When one Pd atom on a free-standing 1H-WSe2 sheet with a WSe3 vacancy complex cut from the top side, three Se neighbours of the missing W being absent (where it lands from below) is calculated with r2SCAN+rVV10, the electrons lost by Pd according to Bader charge analysis is -0.06 e, the Pd magnetic moment (Hirshfeld) is 0.00 μ_B, the total spin magnetic moment is 0 μ_B, the shortest palladium–selenium distance is 2.42 Å and the shortest palladium–tungsten distance is 2.70 Å.
When palladium diffusion via vacancies in ruthenium aluminide (space group Pm-3m) (on Ru's site, paired with a vacancy of Ru) is calculated with DFT (r2SCAN), the Bader charge of Pd in the lowest-energy configuration is -1.64 e, the local magnetic moment on Pd in the most stable configuration is 0.0 μ_B, the relaxation volume Ω_rel of the lowest-energy state is -0.4 Å³, the shortest Pd-Al distance in the lowest-energy state is 2.64 Å and the shortest Pd-Ru distance in the lowest-energy state is 2.94 Å.
When substitutional Pd on the Ir sublattice at an anti-phase boundary on (110) in AlIr (space group Pm-3m) (with a shift of 1/2[1-11], after sliding sideways from the ideal structure) is calculated with DFT (r2SCAN), the Q_Bader(Pd), site nearest the fault plane is -1.42 e, the shortest interatomic distance from Pd at the site adjacent to the fault plane (closest site) is 2.56 Å, the QTAIM charge of Pd at a site remote from the fault is -1.47 e, the Pd nearest-neighbour distance far from the fault plane is 2.596 Å and the relaxation volume far from the fault is 1.6 Å³.
When Pd_i diffusion in titanium disilicide (space group Fddd) (axes a < b < c) is calculated with DFT (r2SCAN), the Bader charge of Pd in the lowest-energy configuration is -2.10 e, the local magnetic moment on Pd in the most stable configuration is 0.0 μ_B, the relaxation volume Ω_rel of the lowest-energy state is 26.1 Å³, the shortest Pd-Si distance in the lowest-energy state is 2.21 Å and the shortest Pd-Ti distance in the lowest-energy state is 2.64 Å.
We ran r2SCAN (VASP) on Pd in an interstitial site at the coherent twin boundary with (111) twin plane in silicon (space group Fd-3m) (charge 0) and found that its Bader charge on Pd at the most stable fault site is -0.6 e, its closest palladium–silicon contact at the energetically preferred site inside the fault is 2.368 Å, its QTAIM charge of Pd at a site remote from the fault is -0.4 e, its d_min(Pd–Si) far from the fault is 2.458 Å and its relaxation volume far from the fault is 7.8 Å³.
When single Pd atom on suspended h-BN monolayer with a tetravacancy centred on one N whose 6 edge atoms are substituted by O (where it lands) is calculated with r2SCAN+rVV10, the electrons lost by Pd according to Bader charge analysis is 0.06 e, the Pd magnetic moment (Hirshfeld) is 0.00 μ_B, the total spin magnetic moment is 0 μ_B, the shortest palladium–oxygen distance is 2.68 Å and the shortest palladium–boron distance is 3.02 Å.
When palladium diffusion via vacancies in nickel monosilicide (space group Pnma) (on Si's site, paired with a vacancy of Si, axes b < a < c) is calculated with DFT (r2SCAN), the Bader charge of Pd in the lowest-energy configuration is -0.37 e, the local magnetic moment on Pd in the most stable configuration is 0.0 μ_B, the relaxation volume Ω_rel of the lowest-energy state is -5.6 Å³, the shortest Pd-Si distance in the lowest-energy state is 2.44 Å and the shortest Pd-Ni distance in the lowest-energy state is 2.52 Å.
When palladium interstitial in amorphous TiN (relaxed from the largest voids, mean over sites) is calculated with DFT (r2SCAN) (remark: a learned potential made the glass), the Pd Bader charge in the transition state for the lowest-barrier migration hop is -0.25 e, the volume of the Bader basin of Pd at the easiest hop's saddle is 17.9 Å³, the Pd magmom at the transition state of the easiest hop is 0.0 μ_B and the minimum Pd–neighbour separation at the saddle point of the most facile hop is 2.07 Å.